DFT results

At the r²SCAN level, Li3AgAu2At6 in P31m shows a mean electron mass of 0.10 m_e. According to r²SCAN, In2Al2N3As in Pmm2 has a density of states within about 0.2 eV of the Fermi level of 0.102 states/eV per atom. At the LDA level, TlTaF6 in Fm-3m shows a volume of 24 Å³/atom. At the r²SCAN level, AgHfZn4 in P6/mmm shows a resistivity times mean free path, ρλ (along c) of 8.743 10⁻¹⁶ Ω m². According to r²SCAN, IrNiCu in I4mm (remark: without LO-TO splitting) has a top optical phonon of 262 cm-1. At the PET-OMAD-S (machine-learned potential) level, Sr3CuAg2As3 in R32 (biaxial ε_∥ = -2%, (10-10) plane) (remark: without LO-TO splitting) shows a top optical phonon of 236 cm-1. According to r2SCAN+rVV10, Y2O in P6_3mc has an energy of formation of -2.0 eV/atom. At the LDA level, ZrPdSi in P-62m shows a density of states within about 0.2 eV of the Fermi level of 0.447 states/eV per atom. According to GGA-PBEsol, WCrSi2C4 in P3m1 (using the WMoSi2C4 cell parameters) has a lowest optical phonon at the zone centre (negative if imaginary) of 80.65 cm⁻¹. At the PET-OMat-S (machine-learned potential) level, ordered Sn0.25Si0.375Ge0.375 in Pm shows a shear modulus (Hill average) of 38.58 GPa, a Young's modulus (Hill average) of 94.62 GPa, a highest zone-centre vibration of the computed cell of 375.2 cm⁻¹, an energy of mixing from SnGe3 and SnSi3 in the Pmn21 structure of 16.70 meV/atom, a Poisson's ratio (Hill average) of 0.226 and a Vickers hardness (empirical estimate) of 5.825 GPa. According to SevenNet-l3i5 (machine-learned potential), Zr4AuIn3 in P4/mmm has an energy of formation of -0.4 eV/atom. At the HSE level, Pb2BiInS5 in Cmc2_1 (using the Ba2BiInS5 cell parameters) shows a lowest optical phonon at the zone centre (negative if imaginary) of -40.29 cm⁻¹.